DFT results

| Formula | Space group | Case | Theory | Remark | Result |
|---|---|---|---|---|---|
| SrMg2Ag4 | #139 | (1 0 0) surface, slab thickness = 10.7 Å | DFT (r2SCAN) | doubtful | near-Fermi-level density of states (DOS, window half-width ≈ 0.2 eV) 0.422 states/eV per atom |
| CoVS3 | #11 | (1 0 0) surface, slab thickness = 5.8 Å | DFT (PBEsol) | - | near-Fermi-level density of states (DOS, window half-width ≈ 0.2 eV) 0.921 states/eV per atom |
| Heusler Zr2TiAl | - | - | TM | - | near-Fermi-level density of states (DOS, window half-width ≈ 0.2 eV) 1.086 states/eV per atom; avg. Fermi velocity v_F 2.276 10⁵ m/s; degree of spin polarisation around E_F -11.75 %; maximum local spin moment 1.271 Bohr magnetons |
| FeCo8 | #139 | (1 0 0) surface, slab thickness = 3.7 Å | vdW-DF-cx+SOC | - | near-Fermi-level density of states (DOS, window half-width ≈ 0.2 eV) 1.611 states/eV per atom; maximum local spin moment 2.336 Bohr magnetons; maximum on-site orbital magnetic moment (absolute value) 0.117 Bohr magnetons |
| RhCo | #10 | (0 0 1) surface, slab thickness = 12.6 Å | DFT (PBEsol) | - | near-Fermi-level density of states (DOS, window half-width ≈ 0.2 eV) 1.553 states/eV per atom; degree of spin polarisation around E_F -21.09 %; maximum local spin moment 1.809 Bohr magnetons |
| La3PSe2 | #12 | (0 1 0) surface, slab thickness = 12.7 Å | r2SCAN+SOC | - | near-Fermi-level density of states (DOS, window half-width ≈ 0.2 eV) 0.514 states/eV per atom |
| TiRu3Al2 | P4/mmm | (101) surface, 11.4 Å film | DFT (PBEsol) | - | near-Fermi-level density of states (DOS, window half-width ≈ 0.2 eV) 0.641 states/eV per atom |
| Sc2PdCu2 | - | (110) film, about 12 Å thick (on the ordered crystal's own axes), with Ag for the outermost Cu | DFT (PBEsol) | - | near-Fermi-level density of states (DOS, window half-width ≈ 0.2 eV) 0.604 states/eV per atom |
| LaSn | - | thin (001)-oriented layer, approximately 13 Å thick | vdW-DF3-opt1 | - | near-Fermi-level density of states (DOS, window half-width ≈ 0.2 eV) 0.850 states/eV per atom |
| SrTl3 | #221 | (1 1 1) surface, slab thickness = 8.4 Å | DFT (PBEsol) | - | near-Fermi-level density of states (DOS, window half-width ≈ 0.2 eV) 0.757 states/eV per atom |
| BaCo2N2 | - | (101) film, about 8 Å thick (on the ordered crystal's own axes), with Fe for the outermost Co | WC | - | near-Fermi-level density of states (DOS, window half-width ≈ 0.2 eV) 0.573 states/eV per atom; degree of spin polarisation around E_F -12.04 %; maximum local spin moment 1.614 Bohr magnetons |
| VHfNbC3 | #156 | (11-20) surface, slab thickness = 6.2 Å | hybrid DFT (HSE06) | - | near-Fermi-level density of states (DOS, window half-width ≈ 0.2 eV) 0.311 states/eV per atom |
| Hf6C5O | #12 | (0 1 0) surface, slab thickness = 14.6 Å | HSEsol | - | near-Fermi-level density of states (DOS, window half-width ≈ 0.2 eV) 0.222 states/eV per atom |
| Pu | #70 | (0 1 0) surface, slab thickness = 9.7 Å | MS-B86bl | - | near-Fermi-level density of states (DOS, window half-width ≈ 0.2 eV) 2.757 states/eV per atom |
| Y3Cu2In3 | #189 | - | hybrid DFT (HSE06) | - | near-Fermi-level density of states (DOS, window half-width ≈ 0.2 eV) 0.465 states/eV per atom |
| HfZrB4 | P6/mmm | (11-20) surface, 6.3 Å film | hybrid DFT (HSE06) | - | near-Fermi-level density of states (DOS, window half-width ≈ 0.2 eV) 0.290 states/eV per atom |
| FeIr2Pd | #160 | (11-20) surface, slab thickness = 4.0 Å | DFT (PBEsol) | - | near-Fermi-level density of states (DOS, window half-width ≈ 0.2 eV) 1.142 states/eV per atom; degree of spin polarisation around E_F 2.80 %; maximum local spin moment 2.813 Bohr magnetons |
| CoNi3 | #187 | (11-20) surface, slab thickness = 6.1 Å | HSEsol | doubtful: the cells may be in different spin or electronic states, so their differences needn't come from the stated change | near-Fermi-level density of states (DOS, window half-width ≈ 0.2 eV) 0.147 states/eV per atom; degree of spin polarisation around E_F 19.23 %; maximum local spin moment 2.095 Bohr magnetons |
| AuBi2Sb | #166 | - | DFT (r2SCAN) | - | near-Fermi-level density of states (DOS, window half-width ≈ 0.2 eV) 0.458 states/eV per atom; avg. Fermi velocity v_F 12.21 10⁵ m/s |
| NiCu3Al | #160 | (11-20) surface, slab thickness = 7.8 Å | DFT (r2SCAN) | - | near-Fermi-level density of states (DOS, window half-width ≈ 0.2 eV) 0.439 states/eV per atom; degree of spin polarisation around E_F -16.45 %; maximum local spin moment 0.622 Bohr magnetons |
| Sc3Zr | - | thin (0001)-oriented layer, ~8 Å thick, outermost Sc replaced by Hf | DFT (PBEsol) | - | near-Fermi-level density of states (DOS, window half-width ≈ 0.2 eV) 2.008 states/eV per atom |
| TiV6Mn2 | #12 | (1 0 0) surface, slab thickness = 4.4 Å | r2SCAN+rVV10 | doubtful | near-Fermi-level density of states (DOS, window half-width ≈ 0.2 eV) 0.882 states/eV per atom; degree of spin polarisation around E_F 1.15 %; maximum local spin moment 3.983 Bohr magnetons |
| L21 HfNi2Ga | - | - | r2SCAN+rVV10 | - | near-Fermi-level density of states (DOS, window half-width ≈ 0.2 eV) 0.661 states/eV per atom; avg. Fermi velocity v_F 3.728 10⁵ m/s |
| Ni2CuAl | #47 | - | optPBE-vdW | - | near-Fermi-level density of states (DOS, window half-width ≈ 0.2 eV) 0.367 states/eV per atom; avg. Fermi velocity v_F 5.650 10⁵ m/s; polycrystalline shear modulus in the Voigt-Reuss-Hill approximation 61.64 GPa; E_Hill 163.6 GPa; ν (Hill average) 0.327; speed of sound (longitudinal, polycrystalline) 5.723 km s⁻¹ |
| Ti2Co2In | #127 | - | hybrid DFT (HSE06) | - | near-Fermi-level density of states (DOS, window half-width ≈ 0.2 eV) 0.518 states/eV per atom |
| CoPtNi3 | I4mm | (110) surface, 3.6 Å film | HISS | - | near-Fermi-level density of states (DOS, window half-width ≈ 0.2 eV) 0.147 states/eV per atom; degree of spin polarisation around E_F 31.78 %; maximum local spin moment 2.333 Bohr magnetons |
| ZrPd2Cu | #139 | (1 0 0) surface, slab thickness = 5.9 Å | r2SCAN+rVV10 | - | near-Fermi-level density of states (DOS, window half-width ≈ 0.2 eV) 1.054 states/eV per atom |
| ScMoO2 | #166 | - | r2SCAN-L | - | near-Fermi-level density of states (DOS, window half-width ≈ 0.2 eV) 0.501 states/eV per atom; avg. Fermi velocity v_F 4.514 10⁵ m/s |
| Fe10Si | - | (100) film, about 10 Å thick, with Ru for the outermost Fe | BLYP | - | near-Fermi-level density of states (DOS, window half-width ≈ 0.2 eV) 1.111 states/eV per atom; degree of spin polarisation around E_F -4.71 %; maximum local spin moment 2.588 Bohr magnetons |
| La8AuZn2 | #12 | (1 1 0) surface, slab thickness = 10.0 Å | mBEEF | - | near-Fermi-level density of states (DOS, window half-width ≈ 0.2 eV) 1.304 states/eV per atom |
| TiIrO4 | #109 | (1 1 0) surface, slab thickness = 4.6 Å | v2-sregTM | - | near-Fermi-level density of states (DOS, window half-width ≈ 0.2 eV) 0.824 states/eV per atom |
| Sc4InC2S | P-6m2 | - | vdW-DF3-opt1 | - | near-Fermi-level density of states (DOS, window half-width ≈ 0.2 eV) 0.375 states/eV per atom |